TiCu2O3 in Pccm | DFT (r2SCAN) | density 4.21 g/cm³ | energy above competing phases 64 meV/atom | cohesive energy 5.36 eV/atom
NbTi17Ba5CsSb24 in Fmm2 | r2SCAN+rVV10 | density 6.48 g/cm³
Ti2O2N in P-3m1 | DFT (r2SCAN) | density 4.35 g/cm³ | cohesive energy 6.60 eV/atom | states at Fermi level 0.428 per eV per atom
Zr3HfN2 in P-3m1 | DFT (r2SCAN) | density 8.24 g/cm³ | energy above competing phases 29 meV/atom | cohesive energy 6.85 eV/atom | states at Fermi level 0.68 per eV per atom
Na2W6N9 in P-62m | DFT (r2SCAN) | density 11.08 g/cm³ | energy above competing phases -15 meV/atom | cohesive energy 6.04 eV/atom | states at Fermi level 0.14 per eV per atom
WMg3O6 in Ia-3 | DFT (r2SCAN) | density 5.45 g/cm³ | energy above competing phases 44 meV/atom | cohesive energy 5.75 eV/atom
Ba3InN3 in P63/m | DFT (r2SCAN) | density 5.60 g/cm³ | energy above competing phases 149 meV/atom | cohesive energy 3.78 eV/atom
Zn7GeS8H8Cl8 in P1 | DFT (r2SCAN) | density 2.68 g/cm³ | energy above competing phases 25 meV/atom | cohesive energy 2.85 eV/atom
Al7Ga8TlAs16 in I-42m | hybrid DFT (HSE06) | density 4.78 g/cm³ | energy above competing phases 14 meV/atom
ZnCd4Te5 in R3m | r2SCAN+rVV10 | density 5.75 g/cm³ | energy above competing phases 14 meV/atom | cohesive energy 2.46 eV/atom
Ca2Sc2O5 in Pnma | DFT (r2SCAN) | density 3.40 g/cm³ | energy above competing phases 83 meV/atom | cohesive energy 6.43 eV/atom
Sc4MgN4 in I4/m | DFT (r2SCAN) | density 3.78 g/cm³ | energy above competing phases 148 meV/atom | cohesive energy 5.90 eV/atom | states at Fermi level 0.09 per eV per atom
GaPt4Rh2Th2 in C2/m | DFT (r2SCAN) | density 15.17 g/cm³ | cohesive energy 6.40 eV/atom | states at Fermi level 0.44 per eV per atom
TaCu16Gd7O32 in C2 | hybrid DFT (HSE06) | density 7.59 g/cm³ | energy above competing phases 36 meV/atom
V5Ta5Rb6O28 in Pm | DFT (r2SCAN) | density 5.67 g/cm³ | energy above competing phases 15 meV/atom | cohesive energy 6.10 eV/atom
In2C3N6 in Im-3 | DFT (r2SCAN) | density 4.23 g/cm³ | energy above competing phases 67 meV/atom | cohesive energy 5.09 eV/atom
Si5O4N4 in Pmn2_1 | DFT (r2SCAN) | density 2.50 g/cm³ | energy above competing phases 42 meV/atom | cohesive energy 6.21 eV/atom
Al2Zn12LiCs in Cm | r2SCAN+rVV10 | density 5.81 g/cm³ | energy above competing phases 58 meV/atom | cohesive energy 1.89 eV/atom | states at Fermi level 0.27 per eV per atom
ZnCu7Ni4 in P6_3 | DFT (r2SCAN) | density 9.23 g/cm³ | energy above competing phases 28 meV/atom | cohesive energy 3.96 eV/atom | states at Fermi level 0.50 per eV per atom
cesium auride (CsAu) in Fm-3m | r2SCAN+rVV10 | density 6.04 g/cm³ | cohesive energy 2.51 eV/atom; vs experiment: CsAu (CsCl type, Pm-3m): density 7.065 g/cm³
Hf15Ca16PoO48 in P-1 | PBE0 | density 6.95 g/cm³ | energy above competing phases 9 meV/atom
ThNiH3 in Cmcm | DFT (r2SCAN) | density 9.38 g/cm³ | energy above competing phases 21 meV/atom | cohesive energy 4.01 eV/atom | states at Fermi level 0.28 per eV per atom
BPH in P3m1 | DFT (r2SCAN) | density 2.11 g/cm³ | energy above competing phases 23 meV/atom | cohesive energy 4.28 eV/atom
Ti5NaO4 in P6_3/mmc | r2SCAN+rVV10 | density 4.77 g/cm³ | cohesive energy 6.01 eV/atom | states at Fermi level 0.179 per eV per atom
Ir6Ba3CsO19 in R3 | DFT (r2SCAN) | density 7.80 g/cm³ | cohesive energy 4.99 eV/atom | states at Fermi level 0.23 per eV per atom
Ta3Al2Si2S12 in P-62m | DFT (r2SCAN) | density 4.44 g/cm³ | energy above competing phases 55 meV/atom | cohesive energy 5.03 eV/atom | states at Fermi level 0.30 per eV per atom
KYO2 in R-3m | r2SCAN+rVV10 | density 4.20 g/cm³ | energy above competing phases -154 meV/atom | cohesive energy 5.81 eV/atom
germanium difluoride (GeF2) in P2_12_12_1 | r2SCAN+D4 | density 3.92 g/cm³; vs experiment: density 3.64 g/cm³ (orthorhombic, 298 K)
Ba3Li2 in R-3 | DFT (r2SCAN) | density 2.80 g/cm³ | cohesive energy 1.82 eV/atom
Ta4ThLa18PoO42 in Cm, no spin | r2SCANh | density 7.07 g/cm³
Ca3SiBr2 in I4/mmm | r2SCAN+rVV10 | density 3.06 g/cm³ | cohesive energy 3.70 eV/atom | states at Fermi level 0.239 per eV per atom
BaPtAu4 in P6/mmm | DFT (r2SCAN) | density 14.38 g/cm³ | cohesive energy 4.04 eV/atom | states at Fermi level 0.226 per eV per atom